HSE06@PBE predicts that ordered Sn₀.₅Ge₀.₅S [No. 26] has a computed smallest direct gap of 1.790 eV.
PBE gives the (111) surface of Au [Fm-3m] (21.2 Å film) a density of states within about 0.2 eV of the Fermi level of 0.296 states/eV per atom.
PBE+D3(BJ) predicts that a two-dimensional (2D) nanosheet of NaBiAsBr [No. 160] (layer count 3) (remark: doubtful) has a work function of 3.4 eV.
MACE-MPA-0 (machine-learned potential) predicts that a (0 0 1) slab of B1 InP (film 8.3 angstroms in thickness) has a surface energy of 0.3 J/m². In experiments on InP (F-43m), the surface energy is 0.86 J/m² ((110) face, fracture surface energy).
SevenNet-0 (machine-learned potential) predicts that the (110) surface of rock-salt LiCl [Fm-3m] (14.3 Å film) has a surface energy of 0.3 J/m².
HSE06 predicts that a (112̄0) slab of α-Mg₃Bi₂ [No. 164] (film 9.4 angstroms in thickness) has an ionization energy of 4.3 eV.
RPBE gives PdIr₃Co₆ [No. 6] a density of states within about 0.4 eV of the Fermi level of 1.210 states/eV per atom, a spin polarisation near the Fermi level of -33.75 % and a largest spin moment on one atom of 1.833 μB.
PBE gives the (0001) surface of Lu [P63/mmc] (13.4 Å film) (remark: doubtful: it includes the strain energy of another functional's geometry) a surface energy of 1.3 J/m².